Computed values

r2SCAN on r2SCAN+rVV10 geometries run on polar o-phase (Pca21) ZrO₂ (001) film with 6 layers of metal ions and vacuum on both sides, polarization along c, 1×2 surface cell, positive and negative polar surfaces bearing 2 OH⁻ and 2 H⁺ respectively, Sc-doped (2 on Zr sites, with 1 O vacancy, per 53 Å² cell), dopants in the surface cation layer on the negative side (remark: not checked against measurements) finished: solution energy (taking up bixbyite Sc2O3 and giving off monoclinic ZrO2) = -0.150 eV per Sc
HSE06 on r2SCAN geometries run on amorphous In-Ga-Zn-O (In:Ga:Zn = 3:2:1), O atom (bonded to 3 In; 3.81 Å from the defect) at interstitial H (charge +1; as a hydroxyl; nearest metals Zn at 2.4 Å, Ga at 2.5 Å, Zn at 2.5 Å, In at 2.9 Å and In at 3.1 Å) (remark: such values missed their lab check; a learned potential made the glass) finished: quadrupole coupling C_Q of ¹⁷O = 4.95 MHz
harmonic transition-state theory on RPBE//rev-vdW-DF2 run on IrCl(CO)₃* → IrCl(CO)₂* + CO* over IrAl(110) terminated by Al and Ir, C₂H₅ precoverage 3.9 nm⁻², simulation cell of 1.02 nm² in the surface plane (remark: may be too fast, as any rise to the separated fragments isn't counted) finished: log10 of the forward rate constant in s⁻¹ (200 °C) = 9.0, log10 of the forward rate constant in s⁻¹ (300 °C) = 9.6, log10 of the forward rate constant in s⁻¹ (400 °C) = 10.1
r2SCAN meta-GGA run on Ti (P63/mmc), Ni migration by the interstitial mechanism (remark: this method missed its lab check) finished: energy of the highest saddle above the substitutional guest = 1.22 eV
PBEsol on r2SCAN geometries run on Ni2Al3 (P-3m1), Hf on Al's site, the lowest of the inequivalent sites, rich limits set by the pure elements or spontaneous vacancies, ignoring other compounds (remark: not checked against measurements) finished: solution energy (Ni-rich, Hf from bulk Hf) = -0.04 eV, solution energy (Al-rich, Hf from bulk Hf) = 1.00 eV
HSE06-D3(BJ)//r2SCAN+rVV10 with a CCSD(T) cluster correction run on (0001) face of beta-Si₃N₄ carrying 6.0 NH₂ and 6.0 NH groups per square nanometer, etch step (*N)2(*NH)Si(CH3) + HF(g) + H2O(g) → (*N)2SiF(CH3)···*NH2 + H2O(g) (HF adding across the Si-N back bond (to *NH), with H2O as the proton's relay), periodic slab with a lateral area of 1.50 nm² (remark: r2SCAN+rVV10 missed its lab check on barriers) finished: transition-state energy (relative to the separated reactants) = 0.23 eV, reverse barrier (from an intermediate) = 0.42 eV
RPBE//rev-vdW-DF2 run on CH₃OH* → CH₃O* + H* on Ir(211) precovered with 12.8 F/nm², simulation cell of 1.09 nm² in the surface plane (remark: the barrier may be far too high, as the path may not begin at the reactant's lowest pose) finished: activation barrier from the adsorbed reactant = 2.30 eV, energy of the transition state less that on the clean surface, both relative to the gas = 0.97 eV
HSE06 ΔSCF on r2SCAN geometries run on amorphous gallium zinc oxide with an atomic Ga:Zn ratio of 1:2, O atom (neighbours Ga at 1.83 Å (which has 4 O), Zn at 1.92 Å (3 O), Zn at 2.03 Å (4 O); 2.67 Å from the defect) at an O vacancy holding one H (charge -1; as H on metal; the missing O was bonded to 1 Ga and 3 Zn; nearest metals Zn at 1.3 Å, Ga at 1.7 Å, Zn at 2.0 Å, Zn at 2.1 Å and Zn at 3.2 Å) (remark: not checked against measurements; a learned potential made the glass; it may ionize in a larger cell; metals trap two of the electrons, and in HSE06 such forms are almost never as stable as charge +1; without the cell's charged background, about 0.2 eV higher per unit of positive charge) finished: core-level O 1s binding-energy shift (relative to its element's mean in the defect-free film) = -0.96 eV
HSE06 on r2SCAN+rVV10 geometries run on HfO₂ (polar orthorhombic, No. 29) doped with Y and Mo on 12.5% and 6.25% of the cation sites respectively, σ = 0, Hf₂₆Y₄Mo₂O₆₄ SQS (one configuration), homogeneous P reversal through P4_2/nmc finished: calculated band gap (at the transition state) = 3.21 eV
HSE06 on r2SCAN geometries run on amorphous indium gallium oxide with an atomic In:Ga ratio of 1:5, In atom (bonded to 4 O and 1 H; to 4 O without the defect; 1.92 Å from the defect) at an O vacancy with one H 2.8 Å away (charge -1; as H on metal; the missing O was bonded to 3 Ga; the metals nearest to the vacant site are Ga at 1.5 Å, Ga at 1.7 Å, Ga at 2.2 Å, Ga at 3.2 Å and Ga at 3.3 Å) (remark: such values missed their lab check, which had only other elements; a learned potential made the glass; metals trap two of the electrons, and in HSE06 such forms are almost never as stable as charge +1) finished: quadrupole coupling C_Q of ¹¹⁵In = 272 MHz
LAK on r2SCAN geometries run on amorphous In-Ga-Zn-O (In:Ga:Zn = 1:1:2), Zn atom (bonded to 4 O; 3.09 Å from the defect) at an O vacancy holding one H (charge +1; as H on metal; the missing O was bonded to 2 Ga and 1 Zn; nearest metals Ga at 1.8 Å, Zn at 2.2 Å, Ga at 2.9 Å, Zn at 3.1 Å and Zn at 3.2 Å) (remark: such values missed their lab check; a learned potential made the glass; includes a lasting rearrangement of the glass) finished: quadrupole coupling C_Q of ⁶⁷Zn = -16.0 MHz
r2SCAN-D4/SMD//B3LYP-D4 with 12 explicit outer waters run on acid dissociation [Cd(C₅H₇O₂)(H₂O)₄]⁺ ⇌ [Cd(C₅H₇O₂)(OH)(H₂O)₃] + H⁺ in water, ligand, in any protonation state: acetylacetonate (remark: the same calculation in ωB97M-V/SMD missed its lab check; the method's mean absolute error on like measurements is 2.6 log units) finished: pKa at 25 °C = 7.6
LAK on r2SCAN geometries run on amorphous In-Ga-Zn-O (In:Ga:Zn = 2:1:1), O atom (bonded to 3 In and 1 Ga at 1.95 to 2.26 Å), quenched sample no. 8, free of defects (remark: such values missed their lab check; a learned potential made the glass; the sign means little, as η is near 1) finished: quadrupole coupling C_Q of ¹⁷O = 1.74 MHz
rev-vdW-DF2//r2SCAN+rVV10 run on InF3(01-12), ligand transfer F* + AlCl3 → Cl* + AlFCl2, which hands Cl to a top In atom (originally bonded to 6 F), 1.17 nm² cell (remark: r2SCAN+rVV10 missed its lab check on barriers; a higher saddle may lie on the way; a lower path may exist) finished: activation barrier (from the adsorbed state) = 0.59 eV, transition-state energy (relative to the separated reactants) = -1.63 eV, reverse barrier (from the adsorbed products) = 0.12 eV
r2SCAN+rVV10 run on H-passivated Ge(100)-2×1 surface made up of H–Ge–Ge–H dimers, band of the symmetric C-H stretch of CH3 bonded to N (6 modes per cell) at the reacting site after the step Ge-H* + Hf(NMe2)4 → Ge-Hf(NMe2)3* + HNMe2, lateral cell size 1.3 nm² (remark: not checked against measurements; the product may have lower forms) finished: infrared intensity (per cell, field normal to the surface) = 79 km/mol
HSE06 ΔSCF on r2SCAN+rVV10 geometries run on pristine surface of amorphous Al₂O₃, Cl atom (in BCl2; bonded to B) of reacted BCl3 (split into BCl2 (on Al and O) and Cl (on Al)), 0.90 nm⁻² coverage (remark: its lab check passed, but had no case like this; one small patch, and a learned potential made the glass; other products may be lower) finished: core-level Cl 2p3/2 binding energy (from the vacuum level of the adsorbate-free surface, calibrated to one measured line) = 205.20 eV
HSE06 ΔSCF on r2SCAN+rVV10 geometries run on hydroxylated m-ZrO₂(1̄11) at a bridging OH coverage of 4.5 nm⁻², N atom (bonded to 2 C) of intact adsorbed 1,2,4-triazole, 0.75 nm⁻² coverage (remark: its lab check passed, but had no case like this) finished: core-level N 1s binding energy (from the vacuum level of the adsorbate-free surface, calibrated to one measured line) = 404.25 eV
HSE06 hybrid DFT run on 1T-hafnium disulphide, Bi substitutional on S, chemical potentials referenced to the elemental phases (remark: not checked against measurements) finished: formation energy with Fermi level in mid gap = 3.59 eV, most stable charge with Fermi level in mid gap = 3 e, formation energy with Fermi level at valence band top (charge +4) = 0.31 eV, formation energy with Fermi level at valence band top (charge +3) = 0.79 eV, formation energy with Fermi level at valence band top (charge +1) = 2.67 eV, formation energy with Fermi level at valence band top (charge 0) = 3.93 eV
rev-vdW-DF2 run on SiHF2 adsorbed on Si-terminated ZrSi2(021) (axes c < a < b) (remark: this method missed its lab check) finished: formation energy (against HF(g), SiH4(g) and H2(g)) = -3.37 eV
r2SCAN+rVV10 run on w-AlN(0001) capacitor (Pt(111) electrodes, shorted, V = 0), 8 cation planes thick, fcc Pt strained to fit the film, single domain, with 1/3 O added for each outermost cation at its top interface, polarized toward the top interface (remark: not checked against measurements; an electrode reconstructed; an interface reacted) finished: out-of-plane polarization in the film's middle as a share of the bulk's = 97 %
GGA-PBEsol run on a 4-atom Mg cluster on bare rutile TiO2(110), lowest form found, unreacted with the surface (remark: the same calculation in r2SCAN+rVV10 missed its lab check; depends on the slab's thickness) finished: binding energy per atom against isolated adatoms (positive if bound) = -0.20 eV, energy per atom relative to the bulk metal = -0.42 eV, binding energy per atom against free atoms (positive if bound) = 2.14 eV, energy to split into adsorbed clusters of 2 and 2 atoms = -0.85 eV
r2SCAN meta-GGA run on Ti diffusion along the (11-23)[1-100] symmetric tilt grain boundary in hcp Ru (remark: this method missed its lab check) finished: migration barrier of the pair of substitutional Ti and a vacancy on Ru sites (along [1-100]) = 1.33 eV, migration barrier of the pair of substitutional Ti and a vacancy on Ru sites (along [11-2-2]) = 1.62 eV, migration barrier of the Ti interstitial or interstitialcy (along [1-100]) = 0.90 eV
r2SCAN-D4/SMD//B3LYP-D4 run on the aqueous cleavage of the Ga-N bond of Ga(OH)2(H2O)-NHGa(OH)2(H2O) (a cluster model of GaN) by H2O2 (keeping its O-O bond), 3 further explicit waters, etchant at 1 mol/L, a path on which the metal first binds the new group (remark: this method missed its lab check; includes the metal's uptake of water; the metal may hold too few waters; forms with a further bridge, which can be much lower, were left out) finished: Gibbs energy of the reactant complex relative to the separated reactants (25 °C) = -22.5 kJ/mol, Gibbs energy of the intermediate relative to the separated reactants (with the bond whole and a new group other than water on the metal, 25 °C) = -17.6 kJ/mol, Gibbs energy of the product complex relative to the separated reactants (25 °C) = -28.3 kJ/mol
HSE06 on r2SCAN geometries run on F-43m phase of BAs with C-for-B substitution at 3.12% of the B positions (doping level 1.1×10²¹ cm⁻³), neutral dopants arranged periodically, fixed undoped r2SCAN cell, without spin-orbit interaction (remark: not checked against measurements; one dopant per cell can't show mixed charge states) finished: number of free electrons per dopant = 1
HSE06 (relaxed in HSE06) run on one F atom replacing one O atom in amorphous In-Ga-Zn oxide (In:Ga:Zn atomic ratio 3:1:2), at an O site originally bonded to Zn at 1.94 Å, Ga at 1.95 Å, Zn at 2.06 Å, In at 2.24 Å, Fermi level at the conduction band minimum, against ½F2 and ½O2 (remark: a learned potential made the glass; not checked against measurements; one site in one model; may include the glass's own relaxation; includes a lasting rearrangement of the glass) finished: formation energy (charge +1) = -1.39 eV
r2SCAN + harmonic transition-state theory run on RhSi (rhodium silicide) (Pnma), interstitial He (Heᵢ) diffusion, kick-out of Si by He, fastest direction [010], p(He) = 1 bar, dilute limit, no compound formation (remark: not checked against measurements) finished: log10 of the permeability in atoms/(m s) (100 °C) = -48.1, log10 of the permeability in atoms/(m s) (400 °C) = -19.5, log10 of the permeability in atoms/(m s) (800 °C) = -6.2
r2SCAN meta-GGA run on Ru at the coincidence interface of Mo(110) with Ru(0001), A = 1.05 nm² per solute, coincidence lattice of 15:16 surface meshes, azimuthal rotation 24.7°, Ru strained by 3% and 0.9% (remark: not checked against measurements; an idealized interface, with no sites tried inside the Ru) finished: free-surface segregation energy from a substitutional site in bulk Mo (negative if bound) (solute on the Mo fracture surface) = -0.60 eV
PBE0-D3(BJ) on r2SCAN+rVV10 geometries run on amorphous phase of MgAl₂O₄, reaction Mg-O + HF → Mg-F + H-O of one molecule with one Mg-O bond, at one typical 2.32 Å bond of the attacked MgO6 unit, leaving-group O attached to 2 Al and 2 Mg, its other bonds at 84°, 91° and 134° to this one (remark: the same calculation in r2SCAN+rVV10 missed its lab check on reaction energies; a learned potential made the glass; other bonds change too; the search is unsure in glasses with a metal; the molecule falls apart with no barrier) finished: reaction energy (from the free gas and the empty glass, negative if favourable) = -0.69 eV
HSE06 hybrid DFT run on rhombohedral barium titanium oxide, Zn substitutional on Ti (remark: a charge may not be stable) finished: highest stable charge = 2 e
PBEsol (partly with r2SCAN force constants) + T-matrix run on AlSb (aluminum antimonide), Ni interstitial, neutral charge state (remark: not checked against measurements) finished: lowest resonant phonon-scattering frequency (sharp or broad, from the scattering phase shifts) = 1.6 THz
r2SCAN+rVV10//rev-vdW-DF2 run on loss of one Cl atom from adsorbed SiCl₃ to the Rh(100) surface, leaving SiCl₂* and Cl* (remark: not checked against measurements) finished: reaction energy (each species adsorbed separately) = -1.08 eV
r2SCAN meta-GGA run on GaP (F-43m) with Ge on 3.12% of the Ga sites (7.7×10²⁰ cm⁻³), periodic array of neutral dopants, at the undoped r2SCAN lattice, no spin-orbit coupling (remark: not checked against measurements; its carriers are neither clearly free nor bound; the conduction band edge is ill-defined) finished: shift on doping of the lowest level into which the conduction band edge splits = -0.143 eV, spectral weight of the lowest level into which the conduction band edge splits = 59 %, shift on doping of the second-lowest level into which the conduction band edge splits = 0.029 eV, spectral weight of the second-lowest level into which the conduction band edge splits = 33 %